Calculated properties

hydroxylated wz-ZnO(0001) (5.6 μ-OH nm⁻²), surface O atom (bonded to H and Zn, and to Ti of the adsorbate; 0.7 Å above the adsorbate-free surface's top heavy atom) beside the adsorbed product of the step O-H* + Ti(OiPr)4 → O-Ti(OiPr)3* + iPrOH, adsorbate coverage of 0.92 per nm² by HSE06 ΔSCF on r2SCAN+rVV10 geometries (remark: its lab check passed, but had no case like this; the slab has an unscreened polarization field; the slab's own field lowers the top's lines by roughly 0.2 eV against the substrate's; the product may have lower forms) => O 1s binding energy (referenced to the vacuum level of the adsorbate-free surface, calibrated to one measured line) 533.95 eV, O 1s binding energy shift relative to the substrate peak 0.84 eV
hydroxylated anatase TiO2(001) at a terminal OH coverage of 4.7 nm⁻², O atom (in C4H11O3Ti; bonded to H and Ti; accepting an H bond from O, donating an H bond to O) of the adsorbed product of the step O-Ti(OEt)3* + H2O → O-Ti(OH)(OEt)2* + EtOH (earlier: Ti(OEt)4 monomer binds at O-H and loses OEt as EtOH), adsorbate coverage of 0.78 per nm² by HSE06 ΔSCF on r2SCAN+rVV10 geometries (remark: its lab check passed, but had no case like this; the real surface's full reconstruction is left out; the product may have lower forms) => O 1s binding energy (referenced to the vacuum level of the adsorbate-free surface, calibrated to one measured line) 536.54 eV, O 1s binding energy shift relative to the substrate peak 0.78 eV
hydroxylated α-cristobalite SiO2(101) (single silanols, 4.9 OH/nm²), O atom (in C4H13MoN2O; bonded to H and Mo; accepting 2 H bonds from O) of the adsorbed product of the step O-Mo(NMe2)3* + H2O → O-Mo(NMe2)2(OH)* + HNMe2 (earlier: Mo(NMe2)4 binds at O-H and loses NMe2 as HNMe2), adsorbate coverage of 0.61 per nm² by PBEsol ΔSCF on r2SCAN+rVV10 geometries (remark: its lab check passed, but had no case like this; not fully relaxed in its magnetic state; the product may have lower forms) => O 1s binding energy (referenced to the vacuum level of the adsorbate-free surface, calibrated to one measured line) 537.59 eV, O 1s binding energy shift relative to the substrate peak -0.35 eV
hydroxylated β-Ga2O3(010), with 5.8 terminal OH and 5.8 bridging OH per nm², surface O atom (bonded to H and Ga, and to Sn of the adsorbate; donating an H bond to O; 0.5 Å below the adsorbate-free surface's top heavy atom) beside the adsorbed product of the step O-Sn(NMe2)3* + H2O → O-Sn(NMe2)2(OH)* + HNMe2 (earlier: Sn(NMe2)4 binds at O-H and loses NMe2 as HNMe2), coverage 0.73 per nm² by r2SCAN ΔSCF on r2SCAN+rVV10 geometries (remark: its lab check passed, but had no case like this; the product may have lower forms) => O 1s binding energy (referenced to the vacuum level of the adsorbate-free surface, calibrated to one measured line) 536.82 eV, O 1s binding energy shift relative to the substrate peak 1.08 eV, initial-state O 1s chemical shift referenced to the substrate signal 0.49 eV, O 1s core-level shift from the substrate line (final-state part only) 0.59 eV
clean Cu(111) surface, O atom (bonded to C and Ti; one of 2 alike) of intact adsorbed Ti(OMe)4, adsorbate coverage of 1.14 per nm² by RPBE ΔSCF on r2SCAN+rVV10 geometries (remark: its lab check passed, but had no case like this; the hole is probably overscreened in this small cell; a charge-transfer final state, so the main line may lie higher) => O 1s core-level binding energy relative to EF (calibrated against one experimental peak) 531.66 eV
(0001) face of hexagonal-phase La2O3 after hydroxylation, with OH at an areal density of 10.0 nm⁻², surface O atom (bonded to 2 H and 2 La; donating an H bond to Cl, donating an H bond to O; 0.2 Å above the adsorbate-free surface's top heavy atom) beside intact adsorbed MoO2Cl2, adsorbate coverage of 0.83 per nm² by r2SCAN ΔSCF on r2SCAN+rVV10 geometries (remark: its lab check passed, but had no case like this; one of several forms of this termination; the surface is metastable, as it has a lower form; partly dissociated, with a bond stretched by over 18%; a bond of the surface opens; a little less sure, as it converged slowly) => O 1s binding energy (referenced to the vacuum level of the adsorbate-free surface, calibrated to one measured line) 536.12 eV
aminated monoclinic HfO2(001), with 3.8 bridging NH2 and 3.8 bridging OH per nm², O atom (bonded to H and C, and to Hf of the surface; accepting an H bond from N, donating an H bond to O) of intact adsorbed EtOH, coverage 0.95 per nm² by r2SCAN ΔSCF on r2SCAN+rVV10 geometries (remark: its lab check passed, but had no case like this; the surface is metastable, as it has a lower form) => O 1s binding energy (referenced to the vacuum level of the adsorbate-free surface, calibrated to one measured line) 537.94 eV, O 1s binding energy shift relative to the substrate peak 3.23 eV, initial-state O 1s chemical shift referenced to the substrate signal 1.87 eV, O 1s core-level shift from the substrate line (final-state part only) 1.36 eV
Ir(111)-(2×2) with 0.25 ML of O in fcc sites, surface O atom (bonded to H, and to Si of the adsorbate; 2.0 Å above the adsorbate-free surface's top heavy atom) beside reacted SiH3(NEt2) (split into C4H11NSi (on Ir and O), OH (with O from the slab, with no bond to the surface) and H (on Ir)), adsorbate coverage of 0.98 per nm² by PBEsol ΔSCF on r2SCAN+rVV10 geometries (remark: its lab check passed, but had no case like this; other products may be lower) => O 1s core-level binding energy relative to EF (calibrated against one experimental peak) 531.32 eV
TiN(001)–monoclinic HfO2(010)–TiN(001) sandwich structure, O atom (bonded to 3 Hf at 2.08 to 2.16 Å and 1 Ti at 2.23 Å; 2.9 Å from the defect's centre; 2.2 Å into the monoclinic HfO2(010) from the electrode's outer plane) at an O vacancy (2.2 Å into the monoclinic HfO2(010) from the electrode's outer plane) in a stack by LAK ΔSCF on r2SCAN geometries (remark: atoms' shifts narrowly missed their lab check; one small model of the interface; the stack has a lower, rebuilt form; the oxide's binding energies are probably too high) => O 1s BE (vs. EF, calibrated to one measured line) 531.57 eV
amorphous Al2O3 with a surface OH density of 7.2 nm⁻², surface O atom (bonded to H and Al, and to Mo of the adsorbate; 0.6 Å below the adsorbate-free surface's top heavy atom) beside reacted Mo(NtBu)2(NMe2)2 (turned into C12H31MoN4 (with H from the slab, on O)), adsorbate coverage of 0.45 per nm² by PBEsol ΔSCF on r2SCAN+rVV10 geometries (remark: its lab check passed, but had no case like this; one small patch, and a learned potential made the glass; the surface is metastable, as it has a lower form; other products may be lower) => O 1s binding energy (referenced to the vacuum level of the adsorbate-free surface, calibrated to one measured line) 536.96 eV, O 1s binding energy shift relative to the substrate peak 0.91 eV
clean Y2O3(111) (bixbyite, space group Ia-3), surface O atom (bonded to H and 3 Y; 0.2 Å above the adsorbate-free surface's top heavy atom) beside reacted hexafluoroacetylacetone (enol) (split into C5HF6O2 (on Y) and H (on O)), adsorbate coverage of 0.52 per nm² by PBEsol ΔSCF on r2SCAN+rVV10 geometries (remark: its lab check passed, but had no case like this; other products may be lower) => O 1s binding energy (referenced to the vacuum level of the adsorbate-free surface, calibrated to one measured line) 536.57 eV, O 1s binding energy shift relative to the substrate peak 2.52 eV
OH-terminated m-ZrO2(-111) (4.5 bridging OH nm⁻²), surface O atom (bonded to 3 Zr, and to Ga of the adsorbate; 1.0 Å below the adsorbate-free surface's top heavy atom) beside the adsorbed product of the step O-H* + GaMe3 → O-GaMe2* + CH4, adsorbate coverage of 0.75 per nm² by r2SCAN ΔSCF on r2SCAN+rVV10 geometries (remark: its lab check passed, but had no case like this; the product may have lower forms) => O 1s binding energy (referenced to the vacuum level of the adsorbate-free surface, calibrated to one measured line) 534.63 eV, O 1s binding energy shift relative to the substrate peak -0.03 eV, initial-state O 1s chemical shift referenced to the substrate signal -0.08 eV, O 1s core-level shift from the substrate line (final-state part only) 0.05 eV
TiN(111) with a complete NH monolayer at the would-be N positions, O atom (in CO2; bonded to C, and to 3 Ti of the surface) of reacted CO2 (turned into CHNO2 (with NH from the slab, on Ti)), adsorbate coverage of 1.08 per nm² by r2SCAN ΔSCF on r2SCAN+rVV10 geometries (remark: its lab check passed, but had no case like this; an idealized termination; other products may be lower) => O 1s core-level binding energy relative to EF (calibrated against one experimental peak) 531.64 eV
clean Ta(110) surface, O atom (bonded to H and C, and to Ta of the surface) of intact adsorbed acetylacetone (enol), adsorbate coverage of 0.81 per nm² by PBEsol ΔSCF on r2SCAN+rVV10 geometries (remark: its lab check passed, but had no case like this) => O 1s core-level binding energy relative to EF (calibrated against one experimental peak) 533.67 eV
hydrogen-terminated silicon (110) with one hydrogen atom on each outermost silicon atom, O atom (bonded to Ru; one of 2 alike) of intact adsorbed RuO4, adsorbate coverage of 0.80 per nm² by PBEsol ΔSCF on r2SCAN+rVV10 geometries (remark: its lab check passed, but had no case like this; at best metastable, as a reacted form is lower; a bond of the surface opens; less sure, as electrons probably drifted into a level that the hole pulls down) => O 1s binding energy (referenced to the vacuum level of the adsorbate-free surface, calibrated to one measured line) 535.19 eV
bare bixbyite In2O3(111), surface O atom (bonded to 3 In, and to Xe of the adsorbate; 0.1 Å above the adsorbate-free surface's top heavy atom) beside reacted XeF2 (split into FXe (on O) and F (on In)), coverage 0.56 per nm² by PBEsol ΔSCF on r2SCAN+rVV10 geometries (remark: its lab check passed, but had no case like this; other products may be lower) => O 1s binding energy (referenced to the vacuum level of the adsorbate-free surface, calibrated to one measured line) 536.07 eV, O 1s binding energy shift relative to the substrate peak 0.96 eV